[RPBE] RhZn2 (Pnma), (210) surface: ΔE_H (RPBE) = -0.34 eV